Calculated properties

- Ti(NH2)(HI)I2* → Ti(NH2)I2* + HI* on N/Ti-terminated TiN(100): harmonic transition-state theory on rev-vdW-DF2 (remark: this method missed its lab check on barriers; the path may not begin at the reactant's pose) lg(k_rev/s⁻¹) at 300 °C, site-normalised, unit coverages 11.8
- amorphous HfO2 with 6.7 OH groups/nm², surface O atom (bonded to H, and to C of the adsorbate; donating an H bond to O; 0.5 Å above the adsorbate-free surface's top heavy atom) beside reacted CO2 (turned into CHO3 (with OH from the slab, on Hf)), at a coverage of 0.84/nm²: r2SCAN+rVV10 (remark: one small patch, and a learned potential made the glass; other products may be lower) r(O-H) 1.01 Å, d(O–C_ads) 1.32 Å, H···acceptor distance of the hydrogen bond donated to O 1.59 Å
- Cu adatom on the (311) surface of fcc Cu, unreconstructed surface: DFT-PBEsol (remark: not checked against measurements) E_f (relative to bulk) 0.25 eV
- reaction SiI2CH3(a) → SiICH3(a) + I(a) on PtSi(011), Si termination, b < a < c axis convention: harmonic transition-state theory on RPBE//rev-vdW-DF2 (remark: no saddle, as the path falls straight to the products) log10 of the forward rate constant in s⁻¹ at 200 °C 7.1, log10 of the forward rate constant in s⁻¹ at 300 °C 8.0, log10 of the forward rate constant in s⁻¹ at 400 °C 8.7, lg(k_rev/s⁻¹) at 300 °C, site-normalised, unit coverages 5.8
- a Si dangling bond (backed by three Si) near the interface of SiO2 on Si(001) under 1.5% biaxial tension, 0.9 Å into the Si from interface 2: DFT-HSE06 (remark: one site in one model) total spin moment in charge state 0 1 Bohr magnetons, closest-neighbor bond length of the Si atom, to another Si, charge state 0 2.368 Å, intrinsic atomic orbital (IAO) partial charge of Si in charge state 0 -0.02 e, largest atomic Hirshfeld spin population, on Si, charge state 0 0.57 Bohr magnetons
- alpha-quartz SiO2 in P3221, Ge on Si's site next to interstitial O, charge +1, spin 1/2, about C1 symmetry, nucleus: Ge with 4 O at 1.69 to 1.93 Å, part of the defect, 1.93 Å from the atom with the most spin: PBEsol on HSE06 geometries (remark: the isotropic part lacks core polarization) isotropic ⁷³Ge hyperfine constant 3.13 MHz, anisotropic ⁷³Ge hyperfine coupling constant b (A∥ = a + 2b) -0.10 MHz
- non-crystalline In–Ga–Zn oxide with [In]:[Ga]:[Zn] = 2:2:1, O atom (bonded to 1 In and 2 Ga; 1.61 Å from the defect) at interstitial H (charge +1; as a hydroxyl; nearest metals Ga at 2.3 Å, Ga at 2.5 Å, Ga at 2.6 Å, In at 2.7 Å and In at 3.5 Å): HSE06 on r2SCAN geometries (remark: such values missed their lab check; a learned potential made the glass; includes a lasting rearrangement of the glass; the sign means little, as η is near 1) nuclear quadrupole coupling constant C_Q of ¹⁷O 3.26 MHz
- isolated Rb⁰–Mo⁰ atom pair, lowest electronic state found, head-on collision, vs. center-of-mass energy: scalar-relativistic MP2 (remark: not checked against measurements; less sure, as one determinant describes the pair poorly) apsis of the collision at 1 eV 2.443 Å, apsis of the collision at 3 eV 2.113 Å
- TaCl5 adsorbed on amorphous InGaZnO4 with 6.9 OH per nm², coverage 0.86 per nm², intact: HSE06-D3//r2SCAN+rVV10 (remark: not checked against measurements; one small patch, and a learned potential made the glass; the surface is metastable, as it has a lower form; at best metastable, as a reacted form is lower in r2SCAN+rVV10; a bond of the surface opens) E_slab+ads − E_slab − E_ads,free -2.98 eV
- cubic indium(III) oxide, vacancy on the In sublattice, In site, CN = 6 (O), d_avg = 2.19 Å, M = 1 μB (q = 0), 0 μB (q = -1): DD-r2SCAN (remark: one charge is never the lowest (negative U); such values missed their lab check) structural relaxation energy of the q = 0 state from the atomic positions of the q = -1 state 1.50 eV, HR factor, q = 0, starting at the q = -1 geometry 43, effective phonon frequency ħΩ for charge state 0 in the 0/-1 configuration coordinate diagram 32 meV, structural relaxation energy of the q = -1 state from the atomic positions of the q = 0 state 1.55 eV, HR factor, q = -1, starting at the q = 0 geometry 46, effective phonon frequency ħΩ for charge state -1 in the 0/-1 configuration coordinate diagram 31 meV
- bare ruthenium(0001), reaction Ru(EtCp)2 → C14H17Ru* + H* (by C-H scission; Ru(EtCp)2 = bis(ethylcyclopentadienyl)ruthenium) at a full inhibitor layer of 2,2,6,6-tetramethyl-3,5-heptanedione (enol) (bound by Hthd → C11H19O2* + ½ H2; 1.9 per nm²), 1.57 nm² supercell, gas pressure 10 Pa: transition-state theory on rev-vdW-DF2//r2SCAN+rVV10 (remark: not checked against measurements; an unconfirmed saddle; assumes that the H is carried off; with estimated vibrations) log10 of the net rate per site in s⁻¹ at 150 °C, for this reaction in the absence of competing ones -13.9, log10 of the net rate per site in s⁻¹ at 250 °C, for this reaction in the absence of competing ones -11.9, log10 of the net rate per site in s⁻¹ at 350 °C, for this reaction in the absence of competing ones -10.2
- gas-phase ion-pair formation e⁻ + Hf(NMe2)2(OH)2 → Hf(NMe2)2(OH)⁺ + OH⁻ + e⁻: B2GP-PLYP-D3(BJ)//ωB97X-D3(BJ) (remark: not checked against measurements) Eth (thermochemical, 0 K) 9.52 eV